First-principles data

film of Ti$_3$InN(100) (Pm$\bar{3}$m) on GeTe(100) (Fm$\bar{3}$m) / r2SCAN+rVV10 / shortest nearest-neighbor distance across the interface: 2.49 angstrom / interface dipole potential step ΔV: -0.750 eV
film of Sr(10$\bar{1}$0) (P6$_3$/mmc) on Sr$_3$GeO(010) (Pnma) / r2SCAN+rVV10 / shortest nearest-neighbor distance across the interface: 2.31 angstrom
film of Sn(110) (I4$_1$/amd) on La$_2$Hf$_2$O$_7$(110) (Fd$\bar{3}$m) / r2SCAN+rVV10 / shortest nearest-neighbor distance across the interface: 2.14 angstrom / interface dipole potential step ΔV: 1.64 eV
Fm-3m Pt(110) on P63/mmc TlInS2(10-12), fit 2 / r2SCAN+rVV10 / shortest nearest-neighbor distance across the interface: 2.30 angstrom / interface dipole potential step ΔV: 0.889 eV
film of AuSn(10$\bar{1}$0) (P6$_3$/mmc) on InGaN$_2$(010) (Pmc2$_1$) [wurtzite (10-10)] / r2SCAN+rVV10 / shortest nearest-neighbor distance across the interface: 2.15 angstrom / interface dipole potential step ΔV: 0.0889 eV
P63/mmc Tc(10-10) on I-42d ZnSnP2(101) / r2SCAN+rVV10 / shortest nearest-neighbor distance across the interface: 2.31 angstrom / interface dipole potential step ΔV: -0.335 eV
film of TiN(100) (Fm$\bar{3}$m) on RuSe$_2$(100) (Pa$\bar{3}$) / r2SCAN+rVV10 / shortest nearest-neighbor distance across the interface: 2.37 angstrom / interface dipole potential step ΔV: -2.22 eV
film of In(001) (I4/mmm) on K$_2$S$_3$(010) (Cmc2$_1$) / r2SCAN+rVV10 / shortest nearest-neighbor distance across the interface: 2.53 angstrom / interface dipole potential step ΔV: 0.0732 eV
film of VB$_2$(10$\bar{1}$2) (P6/mmm) on Te(10$\bar{1}$0) (P3$_1$21) / r2SCAN+rVV10 / shortest nearest-neighbor distance across the interface: 2.20 angstrom / interface dipole potential step ΔV: -0.654 eV
film of CrB$_4$(001) (Pnnm) on Sr$_3$V$_2$O$_8$(0001) (R$\bar{3}$m) / r2SCAN+rVV10 / shortest nearest-neighbor distance across the interface: 2.01 angstrom / interface dipole potential step ΔV: 2.86 eV
film of C(0001) (P6$_3$/mmc) on ThCl$_4$(100) (I4$_1$/amd) / r2SCAN+rVV10 / shortest nearest-neighbor distance across the interface: 3.48 angstrom / interface dipole potential step ΔV: -0.215 eV
film of TiGe$_2$(111) (Fddd) on CaH$_2$(011) (Pnma) / r2SCAN+rVV10 / shortest nearest-neighbor distance across the interface: 1.67 angstrom / interface dipole potential step ΔV: 1.80 eV
film of Ba$_2$Nb$_5$O$_9$(001) (P4/mmm) on SnSe(010) (Cmcm) / r2SCAN+rVV10 / shortest nearest-neighbor distance across the interface: 2.80 angstrom / interface dipole potential step ΔV: -0.341 eV
I-42d ZnGeP2(100) on R-3c LaAlO3(01-12), fit 3 / r2SCAN+rVV10 / shortest nearest-neighbor distance across the interface: 1.80 angstrom
film of TiN(100) (Fm$\bar{3}$m) on MgGeP$_2$(101) (I$\bar{4}$2d) / r2SCAN+rVV10 / shortest nearest-neighbor distance across the interface: 2.20 angstrom / interface dipole potential step ΔV: -1.36 eV
film of NbB$_2$(10$\bar{1}$1) (P6/mmm) on YVO$_4$(110) (I4$_1$/amd) / r2SCAN+rVV10 / shortest nearest-neighbor distance across the interface: 1.48 angstrom / interface dipole potential step ΔV: -0.315 eV